formula, system, theory, remark, O K-edge XAS cross section at the maximum of the sole peak [Mb]
a-InGaZnO4 at a low density of 4.75 g/cm³, "mean spectrum of 8 random O atoms, pristine, quenched model 3, 1 eV broadening, energies calibrated against the measured ZnO peak", r2SCAN with a full core hole, not checked against measurements; a learned potential made the glass, 0.93